First-principles data

Formula, System, Theory, Remark, Increase in Gibbs energy at 25 °C across the pair of points setting the barrier in ωB97M-V [kJ mol⁻¹]
"Si(OH)3–OSi(OH)3 + H2O (aqueous Si–O cleavage, SiO2 cluster model)", "neat H₂O, associative path, 3 added explicit H₂O", B3LYP-D4/C-PCM, this method missed its lab check, 76.7
aqueous cleavage of the Si-Si bond of SiH(OH)-SiH2 in the ring SiH(OH)(SiH2)3 (a cluster model of amorphous silicon) by OH⁻, "explicit solvation by 3 further H2O, 1 mol dm⁻³ etchant, by an associative mechanism", B3LYP-D4/C-PCM, this method missed its lab check, 63.0
"Si(NH2)F2-NH2 + H3O⁺ acid hydrolysis reaction in water (Si–N cleavage, silicon nitride cluster model)", "explicit solvation by 3 further H2O, 1 mol dm⁻³ etchant, by an associative mechanism", B3LYP-D4/C-PCM, "this method missed its lab check; another path, with a much lower barrier, may be taken instead; ωB97M-V's Si-N barriers are far below those from measured etch rates", 58.9
Si-H cleavage by H2O(l) in SiH2F-H, "neat H₂O, associative path, 3 added explicit H₂O", B3LYP-D4/C-PCM, this method missed its lab check, 80.1
aqueous-phase silicon–nitrogen bond hydrolysis assisted by H3PO4 in silicon nitride modeled as the Si(OH)3-NHSiH3 cluster, "explicit solvation by 3 further H2O, 1 mol dm⁻³ etchant, by an associative mechanism", B3LYP-D4/C-PCM, this method missed its lab check; ωB97M-V's Si-N barriers are far below those from measured etch rates, 37.7
the aqueous oxidation of the Si-Si bond of Si(SiH3)(OH)F-SiH3 (a cluster model of silicon) by HO2⁻, "3 further explicit waters, etchant at 1 mol/L, multistep oxidation", B3LYP-D4/C-PCM, this method missed its lab check, 45.1
the aqueous oxidation of the Ge-Si bond of GeH(GeH3)2-SiH3 (a cluster model of SiGe) by H2O2, "3 further explicit waters, etchant at 1 mol/L, multistep oxidation", B3LYP-D4/C-PCM, this method missed its lab check; ωB97M-V's barriers for Ge and SiGe are far above those from measured etch rates, 127.8
"reaction Si(OH)3-OHf(OH)3 + HF + H3O⁺ (aqueous Si–O cleavage, Hf silicate cluster model)", "explicit solvation by 3 extra waters, 1 molar etchant in preassociated form, associative channel", B3LYP-D4/C-PCM, "this method missed its lab check; the metal has fewer neighbors than in many solids, so may react far more easily than its film; the metal may hold too few waters; forms with a further bridge, which can be much lower, were left out", 76.9
"reaction in water in which HF, acting with HCl, cleaves the Si–Ge bond of a SiH2(GeH3)-GeH3 cluster used to model SiGe", "3 additional explicit water molecules, 1 M preassociated etchant, direct pathway without adduct formation", B3LYP-D4/C-PCM, this method missed its lab check; ωB97M-V's barriers for Ge and SiGe are far above those from measured etch rates, 135.3
"splitting of the Zn(OH)(H2O)2-OIn(OH)2(H2O) cluster at its Zn-O linkage by OH⁻ in aqueous medium (model for IGZO, ITO and other In, Ga, Zn or Sn oxides)", "3 extra explicit H2O, [etchant] = 1 M, hydrolysis pathway", B3LYP-D4/C-PCM, "this method missed its lab check; the metal has fewer neighbors than in many solids, so may react far more easily than its film; the metal may hold too few waters; ωB97M-V's barriers on metals are below measured ones; forms with a further bridge, which can be much lower, were left out", 47.1
aqueous Ga-N scission with HF as the etching species (Ga(OH)2(H2O)-NHGa(OH)2(H2O) cluster for GaN), "1 M etchant, 3 more waters treated explicitly, bond from the metal to the incoming group forms first", B3LYP-D4/C-PCM, "this method missed its lab check; the metal has fewer neighbors than in many solids, so may react far more easily than its film; the metal may hold too few waters; ωB97M-V's barriers on metals are below measured ones; forms with a further bridge, which can be much lower, were left out", 48.5
"Zr(OH)3–OZr(OH)3 + H2O (aqueous Zr–O cleavage, ZrO2 cluster model)", "microsolvated by 3 additional waters, hydrolysis in pure water", B3LYP-D4/C-PCM, "this method missed its lab check; the metal has fewer neighbors than in many solids, so may react far more easily than its film; the metal may hold too few waters; ωB97M-V's barriers on metals are below measured ones; forms with a further bridge, which can be much lower, were left out", 51.3